At the DFT (LDA) level, rhombohedral SrPbSe2 [R-3m] shows a hole effective mass (harmonic mean over directions) of 0.283 m_0, a Voigt–Reuss–Hill shear modulus of 29.74 GPa, a Young's modulus (Voigt–Reuss–Hill average) of 75.35 GPa, an elastic constant C11 of 90.12 GPa and an elastic constant C12 of 27.21 GPa.
At the DFT-PBE level, SnSi3CGe3 [Cm] shows a lattice parameter a of 12.68 Å, a b-axis length of 3.878 Å, a lattice parameter c of 6.705 Å, a theoretical density of 4.422 g/cm^3, a mean nearest-neighbour distance of 2.206 Å and a ∠(a, c) of the conventional cell of 99.66 deg.
According to DFT (LDA), orthorhombic WTiO4 [Cmmm] (remark: doubtful: it includes the strain energy of another functional's geometry) has an E_form of -2.81 eV atom⁻¹.
According to LDA (VWN), hexagonal WPCl [P-6m2] has a N(E) within ~0.2 eV of E_F of 0.679 states/eV per atom.
Measurements on Fe (Im-3m) find a Young's modulus of 207 GPa (annealed). Measurements on Fe (α, Im-3m) find a shear modulus of 82 GPa (293 K). According to DFT (LDA), hcp Fe [P63/mmc] has a N(E) within ~0.2 eV of E_F of 1.157 states/eV per atom, a mean magnitude of the group velocity on the Fermi surface of 3.919 10⁵ m/s, a Voigt–Reuss–Hill shear modulus of 211.3 GPa and a Young's modulus (Voigt–Reuss–Hill average) of 527.6 GPa.
At the SevenNet-0 (machine-learned potential) level, monoclinic SrZrC4 [C2/m] shows a lowest zone-center optical phonon frequency (negative if imaginary) of 101.9 cm⁻¹.
At the DFT (LDA) level, Ge2C [P-3m1] (on the lattice of Si2C) shows a N(E) within ~0.2 eV of E_F of 0.280 states/eV per atom.
At the AM05 level, rhombohedral Li2NbBiO6 [R3] (remark: doubtful: it includes the strain energy of another functional's geometry) shows an E_form of -1.78 eV atom⁻¹.
At the MACE-MPA-0 (machine-learned potential) level, cubic BaFeO3 [Pm-3m] (-1% biaxial strain in the (001) plane) shows an E_strain of 1.641 meV per atom and a mean in-plane stress (negative in compression) of -2.046 GPa.
According to DFT-PBE, orthorhombic PdRuSi2 [Pmc21] has a theoretical density of 7.690 g/cm^3, a mean nearest-neighbour distance of 2.425 Å, a lattice parameter a of 3.120 Å, a b-axis length of 6.432 Å, a lattice parameter c of 5.674 Å and a ⟨d⟩ from the Ru site to its 10 NNs of 2.653 Å.
At the SCAN level, trigonal YbCrMnBi2 [P3m1] (remark: 4f levels left out) shows a calculated bandgap of 0.00 eV.
According to DFT-PBEsol, MnFeNi2 [I-4m2] (remark: not the ground state) has a N(E) within ~0.2 eV of E_F of 0.947 states/eV per atom, a mean magnitude of the group velocity on the Fermi surface of 2.413 10⁵ m/s, a spin polarization near the Fermi level of -20.21 % and a largest on-site spin moment of 3.040 μB.
Measurements on Cu2ZnSiTe4 (I-42m) find a band gap of 1.47 eV (stannite, 300 K, direct). According to DFT-PBEsol, stannite-type Cu2ZnSiTe4 has a calculated lowest direct bandgap of 0.228 eV.
According to DFT-PBEsol, trigonal ScAlN2 [P-3m1] (+1.5% biaxial strain in the (0001) plane, other dimensions held) has a lowest zone-center optical phonon frequency (negative if imaginary) of 119.7 cm⁻¹.
At the PBE+D3(BJ) level, 2H epsilon-gallium monoselenide (-1.2% uniaxial strain along [11-20]) shows an E_strain of 1.032 meV per atom and an applied uniaxial stress (σ > 0 for tension) of -1.058 GPa.
According to DFT-PBE, cubic La4Se3S [Pm-3m] has a theoretical density of 6.171 g/cm^3, a mean nearest-neighbour distance of 3.027 Å, a lattice parameter a of 6.054 Å and a ⟨d⟩ from the La site to its 6 NNs of 3.027 Å.